DFT results

According to PET-MAD-S 1.6 (machine-learned potential), tetragonal BaMgBiF (P4/nmm) has a lowest optical phonon at the zone centre (negative if imaginary) of 54.21 cm⁻¹.
At the PET-OMat-S (machine-learned potential) level, hexagonal MnGe (P6/mmm) shows a lowest optical phonon at the zone centre (negative if imaginary) of 141.7 cm⁻¹.
At the PET-MAD-S 1.6 (machine-learned potential) level, orthorhombic BeCdSSe (Pmc21) shows a lowest optical phonon at the zone centre (negative if imaginary) of 52.41 cm⁻¹.
At the MACE-MPA-0 (machine-learned potential) level, tetragonal Au2HgGeTe4 (I-42m) shows a lowest optical phonon at the zone centre (negative if imaginary) of 18.89 cm⁻¹.
According to r²SCAN, 2H delafossite CuAlO2 (at 12 GPa) has a lowest optical phonon at the zone centre (negative if imaginary) of 68.07 cm⁻¹, a mean lattice thermal conductivity at 300 K of 94.11 W/(m K), a lattice thermal conductivity across the c axis at 300 K of 90.59 W/(m K), a lattice thermal conductivity along the c axis at 300 K of 101.1 W/(m K) and a mean lattice thermal conductivity at 300 K with a single isotope of each element of 95.86 W/(m K). In the lab, CuAlO2 (delafossite, R-3m) at ambient pressure shows a thermal conductivity of 3.5 W/(m K) (298 K) and a thermal conductivity of 3.5 W/(m K) (298 K, bulk material).
At the GGA-PBEsol level, orthorhombic Ag3Al5 (Pmm2) shows a lowest optical phonon at the zone centre (negative if imaginary) of 69.58 cm⁻¹, an electron-phonon coupling constant λ of 0.389 and an electrons' mean free path at 300 K of 12.87 nm.
According to GGA-PBEsol, Ru2CuNi (Pmm2) has a lowest optical phonon at the zone centre (negative if imaginary) of 131.9 cm⁻¹, an electron-phonon coupling constant λ of 0.307 and an electrons' mean free path at 300 K of 6.369 nm.
According to rVV10, trigonal ZrPtSSe3 (P3m1) ((0001) biaxial strain, ε∥ = +2.25%, ε⊥ = 0) has a lowest optical phonon at the zone centre (negative if imaginary) of 24.27 cm⁻¹.
At the GGA-PBEsol level, SnGeSi (P3m1) (-2% biaxial strain in the (0001) plane) shows a lowest optical phonon at the zone centre (negative if imaginary) of 42.37 cm⁻¹.
At the rigid-ion Morse (force field) level, rhombohedral BaZrO3 (R-3c) (remark: doubtful) shows a lowest optical phonon at the zone centre (negative if imaginary) of 134.6 cm⁻¹.
According to HSE, FeSi (Pm-3m) (+2% biaxial strain in the (001) plane) has a lowest optical phonon at the zone centre (negative if imaginary) of 298.3 cm⁻¹.
According to PET-OMat-S (machine-learned potential), hexagonal Zr4SiC2S (P-6m2) has a lowest optical phonon at the zone centre (negative if imaginary) of 87.61 cm⁻¹.